We ran DFT-PBE on In3B2PSb4 in R3m (remark: doubtful: the result may have an error that comes from the set-up or the analysis) and found that its average distance from the B site to its first coordination shell is 2.352 Å. When B5AlN4P2 in Cm, #8 is calculated with DFT-PBE (remark: doubtful: the result may have an error that comes from the set-up or the analysis), the average distance from the B site to its first coordination shell is 1.732 Å.